First-principles data

[r2SCAN+U] EuV(PO4)2 in No. 12: electric field gradient Vzz at V = -5.04 ×10²¹ V/m², η of the EFG at V = 0.80, V NQCC (absolute value) = 6.34 MHz, highest-frequency V NQR line = 1.27 MHz, electric field gradient Vzz at P = -1.65 ×10²¹ V/m², η of the EFG at P = 0.26
[r2SCAN meta-GGA] LaGa3Ge in No. 63: electric field gradient Vzz at La = 1.53 ×10²¹ V/m², η of the EFG at La = 0.92, La NQCC (absolute value) = 7.63 MHz, highest-frequency La NQR line = 1.48 MHz, electric field gradient Vzz at Ge = 4.61 ×10²¹ V/m², η of the EFG at Ge = 0.79
[r2SCAN meta-GGA] Ti2RhGe2 in No. 127: electric field gradient Vzz at Ge = 7.98 ×10²¹ V/m², η of the EFG at Ge = 0.22, Ge NQCC (absolute value) = 37.8 MHz, highest-frequency Ge NQR line = 6.28 MHz
[r2SCAN meta-GGA] Y2RuCu in No. 123: electric field gradient Vzz at Cu = -1.13 ×10²¹ V/m², η of the EFG at Cu = 0.00, Cu NQCC (absolute value) = 6.03 MHz, highest-frequency Cu NQR line = 3.02 MHz